DFT results

Q: What does a tunnelling model on r2SCAN (VASP, relaxed) give for wide model 9 of the a-Ti0.50(Si,Ge)0.50/Si0.5Ge0.5 interface with B_Ge in plane 2 (site 5, first shell of 3 Ge and 1 Si)?
A: The log10 of the specific contact resistivity in Ω·cm² is -9.26.

Task: estimate the LDA (CP2K, unrelaxed, minimal basis) result for a Σ19(331) grain boundary in Rh with F for its roomy atom and F for its tight atom.
Answer: specific resistance AR 0.8136 fΩ m²

Q: What does a tunnelling model on HSE06 with spin–orbit coupling give for substitutional Ga on Si site 1 of plane 2, with 4 Si nearest neighbors, in sample 23 of an amorphous Ti0.50Si0.50 contact to Si?
A: The log10 of the specific contact resistivity in Ω·cm² is -8.97.

Q: What does LDA (VASP, on a learned potential's structure) give for the C-decorated Σ3(112) boundary in W (interstitial position 1, 2× supercell)?
A: The segregation energy per defect is -1.73 eV.

Task: estimate the PET-MAD (a learned potential) result for the F-doped Ru (21-30) GB (interstitial site 1).
Answer: segregation energy per defect -1.98 eV, grain boundary excess energy 0.469 J/m^2 and excess free volume 0.517 Å

Q: What does HSE06 with spin–orbit coupling give for B for Si in plane 3 (site 2, with 4 Si as neighbours) at a contact of amorphous Ti0.50Si0.50 on Si, sample 22?
A: The dopant segregation energy referenced to the bulk is -0.634 eV and the electron SBH shift is 0.646 eV.

Q: What does HSE give for B diffusion along the Si²⁺-O-Ge path with Ge on the Si⁴⁺ site (across 21, Si-O-Si bond angle 150°) in Si(001)/SiO2 interface model B at a strain of -1.2%?
A: The energy difference for the hop (final minus initial) is -0.416 eV and the activation barrier Ea for the diffusion jump is 0 eV.

Q: What does r²SCAN give for substitutional Ga on Si site 1 of plane 4, with 4 Si nearest neighbors, in sample 1 of an amorphous Zr0.50Si0.50 contact to Si?
A: The dopant-induced volume change is -0.0458 Å³, the post-dopant-removal residual energy is -0.00032 eV and the magnitude of the residual volume change ΔV_res after dopant removal is 0.15 Å³.

Q: What does HSE06 (CP2K, on a learned potential's structure) give for N migration along the CH2–Si⁴⁺–CH2 path (each CH2 replacing O) at the Si(110)/SiO2 interface under -1.2% strain (model A, around site 42, Si–O–Si angles of 164° and 121°)?
A: The energy difference for the hop (final minus initial) is 0.145 eV and the activation barrier Ea for the diffusion jump is 3.96 eV.

Q: What does r2SCAN (VASP, relaxed) give for the As-on-Si defect in atomic layer 5 (site 3, next to 4 Si atoms) of the Si/amorphous Ti0.50Si0.50 junction, wide sample 2?
A: The dopant segregation energy referenced to the bulk is -0.141 eV, the electron SBH shift is -0.297 eV and the dopant-induced volume change is -1.26 Å³.

Q: What does PET-MAD (a learned potential) give for a Σ9(114) grain boundary in W with Cl in hole 1?
A: The segregation energy per defect is -2.60 eV, the grain boundary excess energy is 0.446 J/m^2 and the excess free volume is 0.830 Å.

Task: estimate the PET-MAD (a learned potential) result for a (10-14) GB in Ru (configuration 2) with interstitial C at site 1 and the Ru atom at the expanded site removed.
Answer: segregation energy per defect -0.911 eV, grain boundary excess energy 1.84 J/m^2 and excess free volume 0.672 Å

Task: estimate the a tunnelling model on HSE06 with spin–orbit coupling result for the a-Ti0.50(Si,Ge)0.50/Si0.5Ge0.5 interface (wide sample 3) with S in a cavity of the amorphous film (site 1, surrounded by 1 Ti, 3 Ge and 3 Si atoms).
Answer: log10 of the specific contact resistivity in Ω·cm² -8.89

Q: What does PET-MAD (a learned potential) give for a Ru (10-15) grain boundary with S at interstitial site 3, substitutional O at the loose site and substitutional C at the tight site?
A: The segregation energy per defect is -0.792 eV, the grain boundary excess energy is 0.527 J/m^2 and the excess free volume is 0.956 Å.

Task: estimate the the mean of r2SCAN and BEEF-vdW result for oxygen on +2%-strained Re_ML/Ir(111).
Answer: adsorption energy of oxygen at a coverage of 1/4 ML -3.55 eV, differential O adsorption energy from 1/4 to 1/2 ML -3.42 eV, differential O adsorption energy from 1/2 to 1 ML -3.11 eV, work function change at 1/4 ML -0.07 eV, wavenumber of the perpendicular mode of adsorbed O at 1/4 ML 524 cm⁻¹ and surface–subsurface layer swap energy with adsorbed O 0.33 eV/atom

Task: estimate the PET-MAD (a learned potential) result for a -0.5%-strained aluminum (111) surface with adsorbed O atoms.
Answer: adsorption energy of oxygen at a coverage of 1/4 ML -5.41 eV, differential O adsorption energy from 1/4 to 1/2 ML -5.65 eV, differential O adsorption energy from 1/2 to 1 ML -6.02 eV and wavenumber of the perpendicular mode of adsorbed O at 1/4 ML 401 cm⁻¹

Q: What does PET-MAD (a learned potential) give for oxygen on a monolayer of Pd on Pt(111) at +2% strain?
A: The adsorption energy of oxygen at a coverage of 1/4 ML is -2.41 eV, the differential O adsorption energy from 1/4 to 1/2 ML is -1.79 eV, the differential O adsorption energy from 1/2 to 1 ML is -0.542 eV and the wavenumber of the perpendicular mode of adsorbed O at 1/4 ML is 453 cm⁻¹.

Q: What does PET-MAD (a learned potential) give for the Σ3(112) GB of W with C_i at site 1, B_i at site 3 and S_W at the loose site (2× cell)?
A: The segregation energy per defect is -1.62 eV and the excess free volume is 1.10 Å.

Q: What does OrbMol (a learned potential, on PBE0 structures) give for the insertion of SiFCl into H3Si-F?
A: The binding energy Eb of the complex is 17.47 kJ mol⁻¹, the E(TS) − E(separated reactants) for insertion is 61.07 kJ mol⁻¹ and the ΔE of reaction is -142.35 kJ mol⁻¹.

Q: What does PET-MAD (a learned potential) give for a 2-fold supercell of the (10-12) ruthenium grain boundary with oxygen occupying interstice 2?
A: The segregation energy per defect is -1.23 eV, the grain boundary excess energy is 0.163 J/m^2 and the excess free volume is 0.281 Å.

Task: estimate the BEEF-vdW (VASP) result for O/Re(0001) (1000 L O2 at 350 K).
Answer: E_ads of the last O atoms -2.70 eV and average E_ads of O -3.16 eV

Task: estimate the kinetic Monte Carlo on PET-MAD (a learned potential) result for oxygen on a monolayer of Pd on Au(111), after 3 L of O2 at 350 K.
Answer: O adatom coverage 0.54 ML

Task: estimate the PET-MAD (a learned potential, grain ang: 16, relaxed ang: 12) result for Ru (20-23) GB with C_i (site 2) + S_Ru (tight site).
Answer: segregation energy per defect -0.668 eV and excess free volume 0.665 Å

Task: estimate the r2SCAN (VASP, relaxed) result for Li migration in the +1 charge state along O-Si⁴⁺-O at the Si(001)/SiO2 interface (model B, around site 30, Si-O-Si angles 153° and 157°).
Answer: energy difference for the hop (final minus initial) -0.128 eV and activation barrier Ea for the diffusion jump 0.296 eV

Task: estimate the r2SCAN (our DFT code, relaxing) result for the S-decorated Σ3(111) GB in Cu (interstitial position 3).
Answer: segregation energy per defect 0.37 eV, grain boundary excess energy 1.09 J/m^2, excess free volume 2.61 Å and specific resistance AR 1.449 fΩ m²

Task: estimate the LDA (Quantum ESPRESSO, on a learned potential's structure) result for a Σ11(113) Ir grain boundary with C segregated to interstitial site 1.
Answer: segregation energy per defect -0.331 eV

Q: What does kinetic Monte Carlo on BEEF-vdW (VASP) give for O/Au(111) (30 L O2 at 400 K)?
A: The O adatom coverage is 0.00 ML.

Task: estimate the HSE06 with spin–orbit coupling result for As substituting for Ge in the film of an amorphous Ti0.50(Si,Ge)0.50 contact on Si0.5Ge0.5 (site 3, 1 Ti and 3 Ge neighbors, sample 11).
Answer: dopant segregation energy referenced to the bulk -1.34 eV and electron SBH shift -0.0521 eV

Task: estimate the PET-MAD (a learned potential) result for the Σ3(112) GB of Mo with C_i at site 2 and S_Mo at the tight site (2× cell).
Answer: segregation energy per defect -0.594 eV, grain boundary excess energy -0.196 J/m^2 and excess free volume 0.765 Å

Task: estimate the a tunnelling model on HSE06 with spin–orbit coupling result for substitutional Sb on Si site 4 of plane 2, with 4 Si nearest neighbors, in sample 2 of an amorphous Pt0.50Si0.50 contact to Si.
Answer: log10 of the specific contact resistivity in Ω·cm² -8.89

Q: What does HSE06 with spin–orbit coupling give for B in a film-side void at the a-Co0.50Si0.50/Si interface (sample 4, site 1, neighbors: 2 Co)?
A: The dopant segregation energy referenced to the bulk is 0.175 eV and the electron SBH shift is 0.204 eV.

Q: What does r2SCAN (VASP, relaxed) give for a substitutional P dopant on Ge site 4 (atomic plane 1, coordinated to 2 Ti and 3 Ge) in sample 16 of an amorphous Ti0.50(Si,Ge)0.50 contact to Si0.5Ge0.5?
A: The dopant segregation energy referenced to the bulk is -1.44 eV, the electron SBH shift is -0.0594 eV and the dopant-induced volume change is 6.36 Å³.